crystal, space group, system, theory, remark, result, measured
RbIF2, P63/mmc, on the lattice of CsIF2, PBEsol, without LO-TO splitting, ω_max(Γ) 454 1/cm, -
Na2Ca2PAs, P4mm, -, HSE06, -, calculated bandgap energy 1.8 eV, -
SrLaAgSe3, C2/m, -, PBEsol+D3(BJ), -, reciprocal of the direction-averaged inverse hole effective mass 0.378 m0, -
SnInY6C2, Fm-3m, on the lattice of Y6SnGeC2, MACE-MPA-0 (machine-learned potential), -, frequency of the lowest Γ-point optical mode (negative values denote imaginary frequencies) 44.94 1/cm, -
CsGaAsH, P3m1, -, PBEsol, -, volume per atom 24 Å^3/atom, -
ordered Cd0.25Hg0.5Zn0.25S, Cm, -0.5% uniaxial strain along [100], HSE06, -, calculated lowest direct bandgap 1.337 eV; energy difference ΔE with respect to the unstrained lattice 0.146 meV atom⁻¹; longitudinal stress in uniaxial tension (+) or compression (−) -0.382 GPa, -
ordered TiRh2Si0.5Ge0.5, Cmmm, -, r²SCAN, -, volume per atom 14 Å^3/atom, -
magnesium indium sulfide (MgIn2S4), P-42m, -, HSE06, -, frequency of the lowest Γ-point optical mode (negative values denote imaginary frequencies) 70.10 1/cm, -
CuAg5, P4/mmm, -, optB88-vdW, -, calculated bandgap energy 0.0 eV, -
SnIn2MgO6, R3, +1% uniaxial strain along [1-100], PBEsol+D3, -, calculated bandgap energy 1.8 eV, -
AlPtRuTi, F-43m, -, HSE06, -, calculated bandgap energy 0.0 eV, -
Bi4As2Se3, P-3m1, -2% uniaxial strain along [1-100], optB86b-vdW, "doubtful: the k-points may have missed a band edge, or a crossing of bands", calculated bandgap energy 0.4 eV, -
Si3C, P-3m1, "+3% uniaxial strain along [11-20], other dimensions held", PBEsol, -, calculated bandgap energy 0.0 eV, -
Pd2MoZr3Si3, Amm2, -, r²SCAN, doubtful, EPC constant λ 0.524; electron mean free path λ (300 K) 3.698 nm, -
Zn2Hg2BeSe5, I-4m2, +2.4% uniaxial strain along [100], r²SCAN, -, frequency of the lowest Γ-point optical mode (negative values denote imaginary frequencies) 22.48 1/cm, -
hafnium trisulfide (HfS3), P21/m, +3.6% shear strain between [100] and [010], r2SCAN+D3(BJ), without LO-TO splitting, ω_max(Γ) 534 1/cm, "unstrained HfS3 (P21/m): highest zone-centre phonon = 525 cm⁻¹ (Bu diatomic S-S stretch, infrared transmission)"
GaB2P3, Imm2, -, AM05, -, calculated lowest direct bandgap 0.654 eV, -
InBa2O3F, P4/nmm, -1% biaxial strain in the (001) plane, DD-PBE0, -, calculated lowest direct bandgap 5.541 eV, -
TaRh2Cu, Fm-3m, -, LDA, -, D(E) averaged from about 0.2 eV below to about 0.2 eV above E_F 0.244 states/eV per atom; mean magnitude of the group velocity on the Fermi surface 4.880 10⁵ m/s, -
cesium hexafluorohafnate (Cs2HfF6), Fm-3m, -, LDA, -, formation energy per atom -3.8 eV per atom, -
GaTi3B, Pm-3m, -, HSE12, -, frequency of the lowest Γ-point optical mode (negative values denote imaginary frequencies) 159.4 1/cm, -
FeMoV2, Fm-3m, on the lattice of V2CrFe, r²SCAN, -, frequency of the lowest Γ-point optical mode (negative values denote imaginary frequencies) 276.4 1/cm, -
Ta2Mo, P-3m1, -, r²SCAN, -, D(E) averaged from about 0.2 eV below to about 0.2 eV above E_F 0.970 states/eV per atom; orientationally averaged unscreened plasma frequency 6.769 eV; in-plane Drude plasma frequency 6.976 eV; intraband plasma frequency ω_p (E ∥ c) 6.333 eV; direction-averaged resistivity scaling figure of merit (ρ_0λ) 6.354 10⁻¹⁶ Ω m²; resistivity–mean free path product in the basal plane 5.995 10⁻¹⁶ Ω m², -
IrLaScSr2, P4/mmm, -, PBEsol, -, elastic constant C33 108.5 GPa; elastic constant C44 15.44 GPa; orientationally averaged unscreened plasma frequency 2.205 eV; in-plane Drude plasma frequency 2.195 eV; intraband plasma frequency ω_p (E ∥ c) 2.224 eV; direction-averaged resistivity scaling figure of merit (ρ_0λ) 31.03 10⁻¹⁶ Ω m², -